When Na4RuIr3Ge4 (P-42m, No. 111) is calculated with r2SCANh, the density is 7.50 g/cm^3 and the signed distance to the hull of all other phases (positive above) is 13 meV/atom. We ran r²SCAN on Lu5Pd2Au (P4/ncc, No. 130) and found that its density is 11.56 g/cm^3, its signed distance to the hull of all other phases (positive above) is 26 meV/atom, its energy of cohesion is 4.88 eV/atom and its total density of states (TDOS) at EF is 0.83 per eV per atom. When Rh3In3Bi4 (Im-3m) is calculated with r2SCAN+rVV10, the density is 10.87 g/cm^3, the signed distance to the hull of all other phases (positive above) is 136 meV/atom, the energy of cohesion is 3.74 eV/atom and the total density of states (TDOS) at EF is 0.64 per eV per atom. We ran r²SCAN on ScV2O4 (P31) and found that its density is 4.57 g/cm^3, its signed distance to the hull of all other phases (positive above) is 82 meV/atom and its energy of cohesion is 6.43 eV/atom. When Ni3W7O20 (Cmmm) is calculated with r²SCAN, the density is 9.19 g/cm^3 and the energy of cohesion is 6.23 eV/atom. We ran r²SCAN on LiSc4Zn5 (C2/m, No. 12) and found that its density is 4.77 g/cm^3, its signed distance to the hull of all other phases (positive above) is 27 meV/atom, its energy of cohesion is 2.85 eV/atom and its total density of states (TDOS) at EF is 0.69 per eV per atom. We ran r²SCAN on NiPd4InAs (P4/mmm, No. 123) and found that its density is 10.25 g/cm^3, its signed distance to the hull of all other phases (positive above) is 73 meV/atom, its energy of cohesion is 4.16 eV/atom and its total density of states (TDOS) at EF is 0.17 per eV per atom. When K4NbAlAs4 (I222) is calculated with r2SCAN+rVV10, the density is 3.17 g/cm^3, the signed distance to the hull of all other phases (positive above) is -8 meV/atom and the energy of cohesion is 3.34 eV/atom. When Bi2O3 (P21/m, No. 11) is calculated with r2SCAN+rVV10, the density is 8.27 g/cm^3 and the energy of cohesion is 3.95 eV/atom. In the lab, Bi2O3 (P21/c) shows a cohesive energy of 1735.6 kJ/mol, or 3.5977 eV per atom (298.15 K, enthalpy of atomisation at 298 K). In the lab, Bi2O3 (α (bismite), P21/c) shows a density of 9.371 g/cm³ (298 K, X-ray density). When TaCoNi2 (Cmcm, No. 63) is calculated with r²SCAN, the density is 12.45 g/cm^3, the energy of cohesion is 5.73 eV/atom and the total density of states (TDOS) at EF is 0.419 per eV per atom. We ran r²SCAN on Cu2WMoO8 (C2/m, No. 12) and found that its density is 5.55 g/cm^3, its signed distance to the hull of all other phases (positive above) is 66 meV/atom and its energy of cohesion is 5.33 eV/atom. When MgB2C (Cmcm, No. 63) is calculated with r²SCAN, the density is 2.54 g/cm^3, the energy of cohesion is 5.51 eV/atom and the total density of states (TDOS) at EF is 0.054 per eV per atom. When CaB2 (P6/mmm) is calculated with r2SCAN+rVV10, the density is 2.82 g/cm^3, the signed distance to the hull of all other phases (positive above) is 168 meV/atom, the energy of cohesion is 5.16 eV/atom and the total density of states (TDOS) at EF is 0.29 per eV per atom. When CaHg2O2 (Cmc21, No. 36) is calculated with r²SCAN, the density is 8.36 g/cm^3 and the energy of cohesion is 3.25 eV/atom. When Mo8GeSi15 (P4mm, No. 99) is calculated with r²SCAN, the density is 6.48 g/cm^3, the signed distance to the hull of all other phases (positive above) is 10 meV/atom, the energy of cohesion is 5.40 eV/atom and the total density of states (TDOS) at EF is 0.07 per eV per atom. We ran r²SCAN on Tc3Si (P42/n, No. 86) and found that its density is 9.65 g/cm^3, its signed distance to the hull of all other phases (positive above) is 24 meV/atom, its energy of cohesion is 6.16 eV/atom and its total density of states (TDOS) at EF is 0.70 per eV per atom. When Tc3Si (phase not stated) is measured, the density is 9.822 g/cm³ (X-ray). We ran r²SCAN on Zr2WCd2 (I4/mmm) and found that its density is 9.54 g/cm^3, its signed distance to the hull of all other phases (positive above) is 120 meV/atom, its energy of cohesion is 4.32 eV/atom and its total density of states (TDOS) at EF is 0.59 per eV per atom. When BiO(AsO4) (C2/c) is calculated with r2SCAN+rVV10, the density is 5.95 g/cm^3, the signed distance to the hull of all other phases (positive above) is 226 meV/atom and the energy of cohesion is 3.91 eV/atom. We ran r²SCAN on Al3H4F5 (C2/c, No. 15) and found that its density is 2.51 g/cm^3, its signed distance to the hull of all other phases (positive above) is 37 meV/atom and its energy of cohesion is 4.19 eV/atom. When LaP5 (P21/m, No. 11) is calculated with r²SCAN, the density is 3.71 g/cm^3, the signed distance to the hull of all other phases (positive above) is -14 meV/atom and the energy of cohesion is 4.17 eV/atom. When Fe2MnGe (P21/m, No. 11) is calculated with r²SCAN, the density is 7.75 g/cm^3, the signed distance to the hull of all other phases (positive above) is 47 meV/atom, the energy of cohesion is 4.18 eV/atom and the total density of states (TDOS) at EF is 0.51 per eV per atom. When Mn2AlTe4 (Fd-3m, No. 227) is calculated with r²SCAN, the density is 5.43 g/cm^3, the signed distance to the hull of all other phases (positive above) is 52 meV/atom, the energy of cohesion is 3.23 eV/atom and the total density of states (TDOS) at EF is 0.26 per eV per atom. When TiWC2 (I41/amd, No. 141) is calculated with r²SCAN, the density is 10.46 g/cm^3, the signed distance to the hull of all other phases (positive above) is 111 meV/atom, the energy of cohesion is 7.47 eV/atom and the total density of states (TDOS) at EF is 0.38 per eV per atom. We ran r²SCAN on Li3MgSiN3 (Pbca, No. 61) and found that its density is 2.48 g/cm^3, its signed distance to the hull of all other phases (positive above) is 57 meV/atom and its energy of cohesion is 4.12 eV/atom. When Ag3Mg6ZnAl2Te12 (I-42m, No. 121) is calculated with r²SCAN, the density is 4.56 g/cm^3, the signed distance to the hull of all other phases (positive above) is 38 meV/atom, the energy of cohesion is 2.97 eV/atom and the total density of states (TDOS) at EF is 0.42 per eV per atom. We ran r2SCAN+rVV10 on YSb3Te6 (P21/m) and found that its density is 6.08 g/cm^3, its signed distance to the hull of all other phases (positive above) is 33 meV/atom and its energy of cohesion is 3.26 eV/atom. When TiV2Tc2Ru (Cmmm, No. 65) is calculated with r²SCAN, the density is 8.92 g/cm^3, the signed distance to the hull of all other phases (positive above) is 38 meV/atom, the energy of cohesion is 6.02 eV/atom and the total density of states (TDOS) at EF is 0.28 per eV per atom. We ran r2SCAN+rVV10 on Ca3SiO4(O2) (Pnma, No. 62) (non-spin-polarized) and found that its density is 3.16 g/cm^3 and its energy of cohesion is 5.84 eV/atom. We ran r²SCAN on Ta3S2 (Aem2, No. 39) and found that its density is 11.00 g/cm^3, its signed distance to the hull of all other phases (positive above) is -46 meV/atom, its energy of cohesion is 6.84 eV/atom and its total density of states (TDOS) at EF is 0.07 per eV per atom. When Ti4Co7Si4 (P42/nmc) is calculated with r²SCAN, the density is 6.58 g/cm^3, the signed distance to the hull of all other phases (positive above) is 26 meV/atom, the energy of cohesion is 5.37 eV/atom and the total density of states (TDOS) at EF is 0.26 per eV per atom. We ran r²SCAN on Hf2Ti4N5 (C2/m, No. 12) and found that its density is 8.38 g/cm^3, its signed distance to the hull of all other phases (positive above) is 27 meV/atom, its energy of cohesion is 6.84 eV/atom and its total density of states (TDOS) at EF is 0.42 per eV per atom. We ran r2SCAN+D4 on BiCdO2Cl (P4mm, No. 99) and found that its density is 6.42 g/cm^3 and its signed distance to the hull of all other phases (positive above) is 32 meV/atom.